First-principles data

We ran PBEsol on the (100) surface of Hf4TaN4 (space group I4/m) and found that its work function is 3.16 eV.
We ran r2SCAN+rVV10 on the (0001) surface plane of InSb2Te4 (space group R-3m) and found that its work function is 4.66 eV.
We ran r2SCAN on the (001) surface plane of CuZr2Sb3 (space group P-4m2) and found that its work function is 4.66 eV.
When the (10-10) surface plane of InSc2N (space group P6_3/mmc) is calculated with PBEsol, the work function is 3.54 eV.
We ran r2SCAN on the (211) surface plane of AgSc2Si2 (space group P4/mbm) and found that its work function is 3.97 eV.
When the (105) surface plane of RuTi2 (space group I4/mmm) is calculated with r2SCAN, the work function is 4.14 eV.
When the (001) surface of PbCeN (space group P4/nmm) is calculated with r2SCAN, the work function is 3.81 eV.
We ran r2SCAN+rVV10 on the (101) surface of RbCuTe2 (space group P4/nmm) and found that its work function is 4.57 eV.
When the (0001) surface plane of Ni3Hf (space group R-3m) (no spin) is calculated with r2SCAN+rVV10, the work function is 4.68 eV.
We ran r2SCAN on the (171) surface plane of CuHf2Ge4 (space group Cmcm) and found that its work function is 4.50 eV.
When the (101) surface plane of Ti3Zr2Ge4 (space group Pnma) is calculated with r2SCAN, the work function is 3.92 eV.
We ran PBEsol on the (21-31) surface plane of Ru3YSi2 (space group P6/mmm) and found that its work function is 4.52 eV.
We ran r2SCAN on the (11-23) surface plane of hcp Hf and found that its work function is 3.36 eV. Experimentally, Hf (P63/mmc) has a work function of 3.53 eV (thermionic).
We ran PBEsol on the (10-10) surface plane of Sn3Ir2 (space group P6_3/mmc) and found that its work function is 4.38 eV.
When the (102) surface plane of Pd2ThSi2 (space group I4/mmm) is calculated with r2SCAN, the work function is 3.70 eV.
We ran PBEsol on the (100) surface plane of C15 Ir2Y and found that its work function is 4.05 eV.
When the (021) surface plane of Ag2Pd3Ba (space group Cmmm) is calculated with r2SCAN, the work function is 3.74 eV.
We ran r2SCAN on the (21-30) surface plane of InAcCa (space group P6_3/mmc) and found that its work function is 3.08 eV.
When the (01-11) surface plane of Pt2YLi3 (space group P-3m1) is calculated with r2SCAN, the work function is 3.11 eV.
When the (013) surface plane of MoNb2Ti3 (space group P2_1/m) is calculated with r2SCAN, the work function is 4.48 eV.
When the (100) surface plane of AlCu4 (space group P2_13) is calculated with r2SCAN, the work function is 4.46 eV.
We ran r2SCAN on the (001) surface plane of Ca5Ge3 (space group I4/mcm) and found that its work function is 3.92 eV.
We ran r2SCAN on the (30-1) surface plane of monoclinic Co3Se4 and found that its work function is 4.84 eV.
We ran PBEsol on the (11-20) surface plane of nickeline (NiAs) (space group P6_3/mmc) (no spin) and found that its work function is 4.89 eV.
When the (001) surface plane of Pd3Ca2 (space group Cmce) is calculated with r2SCAN, the work function is 2.89 eV.
We ran r2SCAN+rVV10 on the (30-31) surface plane of Ti3Hf (space group P6_3/mmc) and found that its work function is 3.97 eV.
We ran PBEsol on the (10-12) surface plane of AlPtTi (space group P6_3/mmc) and found that its work function is 4.41 eV.
When the (105) surface plane of gamma-Rh2SrAs2 is calculated with r2SCAN, the work function is 3.27 eV.
We ran r2SCAN on the (101) surface plane of WRu2Si (space group I4/mmm) and found that its work function is 5.19 eV.
When the (110) surface plane of CuZr2Mg (space group P4mm) is calculated with r2SCAN, the work function is 3.73 eV.
When the (021) surface of Sc3Se (space group Cmcm) is calculated with r2SCAN, the work function is 3.19 eV.
We ran PBEsol on the (100) surface plane of Cu3As (space group I-43d) and found that its work function is 4.82 eV.